Compound  Space group  System  Functional  Remark  Result  measured
ZrRhBi  F4̄3m  -  MACE-MPA-0+D3(BJ) (machine-learned potential)  -  lowest zone-center optical phonon frequency (negative if imaginary) 160.4 1/cm  -
silicon ditelluride (SiTe₂)  Ibam  +0.75% biaxial strain in the (001) plane  r2SCAN+D3(BJ)  -  lowest zone-center optical phonon frequency (negative if imaginary) 42.13 1/cm  -
Li₆YLuAs₄  C2/m  +3% biaxial strain in the (100) plane  PET-OMat-S (machine-learned potential)  -  lowest zone-center optical phonon frequency (negative if imaginary) 74.13 1/cm  -
K₂PtSe₂  Immm  +0.75% shear strain between [100] and [010]  DFT-r2SCAN  -  lowest zone-center optical phonon frequency (negative if imaginary) 65.39 1/cm; ε_∞ (isotropic average) 5.505; direction-averaged n(0) 2.346  -
InAl2  R-3m  -  DFT-PBEsol  -  lowest zone-center optical phonon frequency (negative if imaginary) 157.5 1/cm  -
Mg₂Zn₃S₃Te₂  R3m  +2% uniaxial strain along [1-100]  DFT-HSE06  -  lowest zone-center optical phonon frequency (negative if imaginary) 29.69 1/cm  -
InGa₂AsSb₂  P3m1  -  DFT-r2SCAN  -  lowest zone-center optical phonon frequency (negative if imaginary) 36.71 1/cm  -
Ba₂Rh₂Zn  R3̄m  -  SevenNet-0 (machine-learned potential)  doubtful: it relaxed to a cell whose proportions differ from the given one's by over 8%  lowest zone-center optical phonon frequency (negative if imaginary) 32.71 1/cm  -
InGeTe₂  R3̄m  +0.5% uniaxial strain along [1-100]  DFT-PBEsol  -  lowest zone-center optical phonon frequency (negative if imaginary) 65.58 1/cm  -
alpha-divanadium pentoxide  -  -  r2SCAN+D3(BJ)-ATM  -  lowest zone-center optical phonon frequency (negative if imaginary) 65.05 1/cm; ε_∞ (isotropic average) 5.138; direction-averaged n(0) 2.267  electronic permittivity 4, refractive index 2.42
Li2In2Se3Te  C2  -  PET-MAD-S 1.6 (machine-learned potential)  -  lowest zone-center optical phonon frequency (negative if imaginary) 58.14 1/cm  -
wurtzite indium monoantimonide  -  +3% shear strain between [0001] and [1-100]  PBEsol+D3(BJ)  -  lowest zone-center optical phonon frequency (negative if imaginary) 23.22 1/cm  -
hcp Cd  P63/mmc  at 1.5 GPa  DFT-PBEsol  -  lowest zone-center optical phonon frequency (negative if imaginary) 40.24 1/cm; phonon contribution to the basal-plane electrical resistivity at 300 K 7.048 micro-ohm cm; ρ_ph(300 K) along c 9.914 micro-ohm cm; electron-phonon mass enhancement parameter λ 0.463; 300 K electron mean free path 16.10 nm  Cd (P63/mmc) at ambient pressure: electron–phonon coupling constant 0.4 (empirical, from tunnelling, Tc and specific heat); Cd (hcp, P63/mmc) at ambient pressure: resistivity 7.79 μΩ cm (along c, 298 K); Cd (hexagonal, P63/mmc) at ambient pressure: resistivity 6.8 μΩ cm (single crystal, in the basal plane, 293 K)
GeBi₂Se₄  R3m  -  r2SCAN+rVV10  -  lowest zone-center optical phonon frequency (negative if imaginary) 33.93 1/cm  -
monoclinic wolframite-type cupric tungstate  P2/c  +3% biaxial strain in the (010) plane  PET-OMat-S (machine-learned potential)  not the ground state  lowest zone-center optical phonon frequency (negative if imaginary) 71.29 1/cm  -
fluorite-type lutetium dihydride  -  +1.5% shear strain between [001] and [110]  DFT-r2SCAN  -  lowest zone-center optical phonon frequency (negative if imaginary) 960.6 1/cm; electron-phonon mass enhancement parameter λ 0.326; 300 K electron mean free path 10.23 nm  -
Sc₄Nb₄Sn₃Ge  I4mm  -  PET-OMat-S (machine-learned potential)  -  lowest zone-center optical phonon frequency (negative if imaginary) 67.02 1/cm  -
InGa₂AlAs₄  I4̄  -  SOGGA  -  lowest zone-center optical phonon frequency (negative if imaginary) 65.35 1/cm  -
ZrTaSeTe₃  P3m1  +1% biaxial strain in the (0001) plane  r2SCAN+D3(BJ)  -  lowest zone-center optical phonon frequency (negative if imaginary) 23.75 1/cm  -
Be₂Zn₂SeS₃  C2  -  PET-OMAD-S (machine-learned potential)  -  lowest zone-center optical phonon frequency (negative if imaginary) 103.8 1/cm  -
Ba₃HfSnPbO₉  P3m1  on the lattice of Ba3HfTiSnO9  DFT-PBEsol  -  lowest zone-center optical phonon frequency (negative if imaginary) -28.39 1/cm; ε_∞ (isotropic average) 4.897; direction-averaged n(0) 2.213; optical birefringence (extraordinary minus ordinary) -0.005  -
CdZn₄S₃Te₂  R3m  -1.5% biaxial strain in the (11-20) plane  Stillinger-Weber (force field)  -  lowest zone-center optical phonon frequency (negative if imaginary) 42.85 1/cm  -
ZnCd3S3Se  P3m1  at 1 GPa  SG4  -  lowest zone-center optical phonon frequency (negative if imaginary) 28.48 1/cm  -
FrYTe₂  P6₃/mmc  -  DFT-PBEsol  -  lowest zone-center optical phonon frequency (negative if imaginary) 29.40 1/cm  -